Simulation summary

Q: What does PBEsol on rescaled r²SCAN geometries give for a freestanding 1.67-nm-thick (100)-oriented thin film of cubic platinum dialuminide (Fm-3m) (conduction along [011] at 300 K, 11 layers of atoms, each face ending in aluminum) (remark: not checked against measurements)?
A: The Sharvin conductance per width G_Sh/W at a Fermi-level offset of -0.2 eV is 16.3 G₀/nm, the Sharvin conductance per width G_Sh/W at a Fermi-level offset of -0.1 eV is 16.2 G₀/nm, the Sharvin conductance per width G_Sh/W at a Fermi-level offset of +0.1 eV is 16.1 G₀/nm and the Sharvin conductance per width G_Sh/W at a Fermi-level offset of +0.2 eV is 16.4 G₀/nm.